Within PET-MAD-S 1.6 (machine-learned potential), the (101) surface of Sr5Ca (space group P4/mmm, tetragonal) (13.2 Å film) is found to have a surface energy σ of 0.44 J m⁻².
La3P2S (space group P-3m1, trigonal) was studied in DFT (r2SCAN), where its a equals 4.256 Å and its length of lattice vector c equals 10.39 Å.
Within hybrid DFT (HSE06), the point defect V_Se^× (next to 2 Ge and 1 Pd) in a sheet of PdGeSe4 (36-atom cell) is found to have a calculated electronic gap between occupied and empty levels of 0.639 eV.
The (101) surface of Sr2Sb2Te (space group I4/mmm, tetragonal) (8.3 Å film) was studied in HISS, where its IP equals 3.04 eV.
Within DFT (PBEsol), Br substituting for O (5-fold site) in LaFeO3 (space group Pnma) (1 in 24) is found to have a mean density of states in a window of roughly ±0.4 eV centred on E_F of 0.513 states/eV per atom, an electron spin polarization in an energy window around E_F of -68.64 % and a maximum site-projected spin moment of 3.269 μB.
The (10-10) surface of Fe7Co2 (space group P-3m1, trigonal) (10.3 Å film) was studied in HSE03, where its calculated electronic band gap equals 0.00 eV.
Within DFT (r2SCAN), Ba2PtSi (space group Amm2, orthorhombic) (remark: doubtful) is found to have an average Fermi velocity of 3.229 10⁵ m/s.
Within rVV10, a two-dimensional (2D) nanosheet of VSnS4 (space group C2/m, monoclinic) (1 layer) is found to have a mean density of states in a window of roughly ±0.2 eV centred on E_F of 0.375 states/eV per atom, an electron spin polarization in an energy window around E_F of 67.08 % and a maximum site-projected spin moment of 0.730 μB.
Within DFT (PBEsol), the point defect V_W^× (site 1 of 2) in W2Mo3AlN6 (space group P3m1, trigonal) (48-atom cell, from the pure elements) is found to have a ΔE_f of 1.16 eV.
Within MACE-MPA-0 (machine-learned potential), Sc6RuIr4 (space group Immm) is found to have a polycrystalline transverse sound velocity of 2.513 km/s and a Debye temperature Θ_D from the average sound velocity of 319.0 K.
Within DFT (PBEsol), BaSn5Te6 (space group C2/m, monoclinic) is found to have an isotropic shear modulus μ (Hill approximation) of 21.93 GPa, an E_VRH of 56.15 GPa, a VRH Poisson's ratio of 0.280, a longitudinal wave speed c_L in a polycrystal of 3.385 km/s and a polycrystalline transverse sound velocity of 1.871 km/s.
The point defect Au_Co in Mo2Rh3Co3 (space group P-6m2, hexagonal) (1 in 9) was studied in PBEsol+DMFT, where its largest persistent d-electron local moment in the paramagnet equals 0.511 μB and its largest unscreened (instantaneous) d-shell local moment equals 1.802 μB.